Computed values

* B82-Zr$_2$Al: r2SCAN-L density of states within about 0.4 eV of the Fermi level 0.941 states/eV per atom
* PdNi2B [Cmcm], (001) surface, 13.3 Å film: r2SCAN work function 4.16 eV
* Ti$_6$MoCu [I4/mmm]: MACE-MPA-0 (machine-learned potential) bulk modulus 130 GPa
* InNiO$_3$(11-20) surface [R3c], 7.8 Å thick film: PBEsol+U net magnetic moment 0.20 μB per atom
* Hf$_2$GeSiO$_8$ [Cmmm], neutral hydrogen interstitial defect, supercell of 24 atoms: HSE06 calculated widest gap near the Fermi level 2.974 eV, calculated gap between filled and empty levels 0.000 eV
* K$_2$CuCoH$_6$(11-20) surface [P-3m1], 11.1 Å thick film: r2SCAN electron affinity 1.89 eV
* CsScHgF$_6$ [P312], oxygen replacing fluorine, with 5.56% oxygen: PBEsol net spin moment of the cell 1 μB, largest spin moment on one atom 0.721 μB
* Ti4GeSi [P4/mcc], (101) surface, 7.7 Å film: HSE06 (remark: doubtful: it includes the strain energy of another functional's geometry) surface energy 2.19 J/m²
* Mg$_{12}$InSn$_3$ [P4/mmm]: HSE06 density of states within about 0.4 eV of the Fermi level 0.300 states/eV per atom
* Rb$_2$YScS$_4$ [P-3m1]: PBEsol lowest optical phonon at the zone centre (negative if imaginary) 53.24 cm⁻¹
* KYbS$_2$, (11-20) surface slab, film thickness ~8 Å: PBEsol (remark: doubtful) calculated band gap 0.00 eV
* AgRhGeS4 [Imma], neutral Rh vacancy, 28-atom cell, from the pure elements: HSE06 (remark: doubtful: it includes the strain energy of another functional's geometry) formation energy 5.86 eV
* Ca$_2$Pd$_2$In [C2/c]: PET-OMAD-S (machine-learned potential) volume 22.3 Å³ per atom
* Mg2RuSn [P63/mmc], neutral Sn-on-Mg antisite, 32-atom cell: OFR2 (remark: doubtful: the average over energy may be far from the value at the Fermi level itself, and can even change the other way) density of states within about 0.4 eV of the Fermi level 0.568 states/eV per atom
* Ba$_6$Zn$_6$Ge$_3$Sn$_2$Si [P-62m]: PET-MAD-S 1.6 (machine-learned potential) shear modulus (Hill average) 30.26 GPa, Young's modulus (Hill average) 74.08 GPa, highest zone-centre vibration of the computed cell 292.3 cm⁻¹, energy of mixing from Ba2Zn2GeSn and Ba2Zn2GeSi in the P-6m2 structure -1.540 meV/atom, Poisson's ratio (Hill average) 0.224, longitudinal speed of sound in a polycrystal 3.945 km/s
* Co$_2$Al$_5$ [P6$_3$/mmc], silver replacing cobalt (12-fold site), site fraction 1/8: OFR2 density of states within about 0.4 eV of the Fermi level 0.297 states/eV per atom
* MgTl$_2$SiSe$_4$ [I-42m], bismuth replacing selenium, site fraction 1/16: DSH net spin moment of the cell 1 μB, largest spin moment on one atom 0.292 μB
* Ru2CoNi3 [P3m1], (11-20) surface, 3.9 Å film: r2SCAN (remark: doubtful) work function 4.30 eV
* ZrTiPt2Si2 [P-4m2], neutral Pt-on-Ti antisite, 48-atom cell, from the pure elements: HSE06 formation energy 4.50 eV
* Ti$_3$Cu$_3$S$_8$ [R-3m]: r2SCAN bulk modulus 96 GPa
* Co$_3$NiAg$_2$Al$_{15}$ [Cm]: EAM (force field) (remark: doubtful: it relaxed to a cell whose proportions differ from the given one's by over 8%) volume 15.6 Å³ per atom
* Ta3Zn2N [P4132], Nb substituting for Ta, 1 in 12: r2SCAN lattice constant a 6.954 Å, mean distance from the doped site to its 2 nearest neighbours 2.187 Å, change in volume per atom 0.104 %
* La$_5$YP$_2$S$_4$ [P1]: PBEsol calculated band gap 0.00 eV
* Mg$_{14}$YSn [P-6m2], neutral tin-on-magnesium antisite defect (next to 12 Mg), supercell of 32 atoms: rMS-RPBEl density of states within about 0.4 eV of the Fermi level 0.503 states/eV per atom
* BaAg2BiAs [P4/nmm], (100) surface, 4.7 Å film: HSEsol (remark: doubtful: it includes the strain energy of another functional's geometry) surface energy 0.67 J/m²
* Ru$_2$ZnAl$_3$ [P4/mmm]: HISS+SOC density of states within about 0.2 eV of the Fermi level 0.189 states/eV per atom
* NiGe$_2$ [Fm-3m]: PBEsol density of states within about 0.4 eV of the Fermi level 0.379 states/eV per atom
* Sr$_6$Se$_2$Te$_3$S [Cm]: HSE06 mean distance from Te to its 6 nearest neighbours 3.293 Å, mean distance from S to its 6 nearest neighbours 3.129 Å
* Mg2CuGa8 [Cmmm], Sn substituting for Ga (site 2 of 3), 1 in 24: r2SCAN density of states within about 0.4 eV of the Fermi level 0.336 states/eV per atom
* BaIn$_4$Bi$_2$(100) surface [P4$_2$/mnm], 9.1 Å thick film: HSE06 (remark: doubtful) density of states within about 0.2 eV of the Fermi level 0.276 states/eV per atom
* CoCuInBi [Pmc21], (110) surface, 6.4 Å film: PBEsol density of states within about 0.2 eV of the Fermi level 0.819 states/eV per atom, spin polarisation near the Fermi level -45.99 %, largest spin moment on one atom 1.162 μB
* Ba$_2$Pt$_6$AlP(11-20) surface [R-3m], 13.1 Å thick film: WC density of states within about 0.2 eV of the Fermi level 0.474 states/eV per atom